| Crystal | Symmetry | Method | Remark | Result |
|---|---|---|---|---|
| rhombohedral MgPdF6(21-3-2)/tetragonal magnesium fluoride (110) stack | - | r2SCAN+rVV10 | - | work of separation 0.853 J/m²; shortest distance across 1.91 Å; interface dipole -0.325 eV |
| P4mm BaTiO3(100) on Fd-3m ZnAl2O4(100) | - | r2SCAN+rVV10 | - | shortest distance across 1.76 Å; interface dipole 0.0600 eV |
| La6CoPb2 | Fm-3m, cubic | r2SCAN | - | mass that the first step takes up as Mg 0.8 % |
| Al0.4375Ga0.5625As/Hg0.4375Zn0.5625S0.5625Se0.4375, coherently strained to (110)-oriented In0.6875Al0.3125P | - | HSE06 + spin-orbit coupling | this method failed a lab check: barrier for electrons | electron barrier from the first layer into the second -0.919 eV |
| hexagonal lead iodide (0001) [4H polytype]/orthorhombic antimony selenide (100) stack | - | r2SCAN+rVV10 | - | work of separation 0.167 J/m²; shortest distance across 3.81 Å; interface dipole -0.0567 eV |
| TaNiSi | Pnma, orthorhombic | r2SCAN | - | shear modulus 108 GPa; Young's modulus 282 GPa |
| hexagonal tungsten diselenide (0001)/tetragonal zinc tin phosphide (101) stack | - | r2SCAN+rVV10 | - | work of separation 0.225 J/m²; shortest distance across 3.07 Å; interface dipole -0.176 eV |
| Im-3m Na(100) on R3m NiS(11-20) | - | r2SCAN+rVV10 | - | work of separation 1.84 J/m²; shortest distance across 2.65 Å; contact potential -2.84 eV |
| hexagonal Ti2AlC(0001)/cubic carbon(111) stack | - | r2SCAN+rVV10 | - | shortest distance across 2.08 Å |
| trigonal Hf2N2S(0001) deposited on tetragonal yttrium orthovanadate (100) | - | r2SCAN+rVV10 with HSE06 band edges | - | valence offset (film less substrate) 3.11 eV; conduction offset (film less substrate) 0.406 eV |
| cubic indium arsenide (110)/rhombohedral germanium telluride (11-20) stack | - | r2SCAN+rVV10 | - | work of separation 0.857 J/m²; shortest distance across 2.65 Å; interface dipole -0.271 eV |
| hexagonal titanium(10-10)/tetragonal Sr4P2O(001) interface, lattice match 2 | - | r2SCAN+rVV10 with HSE06 band edges | this method failed a lab check: a barrier's change between two metals on one substrate | electron barrier 0.0366 eV; hole barrier 1.87 eV |
| GaP0.8125Sb0.1875/Al0.875Ga0.125As0.5P0.25Sb0.25, coherently strained to (001)-oriented GaAs | - | HSE06 + spin-orbit coupling | - | electron barrier from the first layer into the second -0.142 eV; hole barrier from the first layer into the second 0.117 eV; computed first layer's gap 1.46 eV; computed second layer's gap 1.44 eV |
| osmium(0001)/indium tantalate (010) interface | - | r2SCAN+rVV10 | - | spacing 1.99 Å |
| cubic barium sulfide (100) deposited on trigonal thulium oxysulfide (0001) | - | r2SCAN+rVV10 with HSE06 band edges | 4f levels left out | valence offset (film less substrate) 0.406 eV; conduction offset (film less substrate) -0.661 eV |
| cubic strontium titanate (110) deposited on cubic zinc sulfide (110) | - | r2SCAN+rVV10 with HSE06 band edges | - | valence offset (film less substrate) -1.91 eV; conduction offset (film less substrate) -1.97 eV |